DFT results

[PET-OMat-S (machine-learned potential)] Fe7Co2Al3 [C2/m]: lowest optical phonon at the zone centre (negative if imaginary) = 102.6 cm⁻¹
[DD-RSH-CAM] rhombohedral indium tungsten oxide (In6WO12) [R-3], (10-10)-plane biaxial strain: +1.6%: theoretical smallest direct gap = 4.387 eV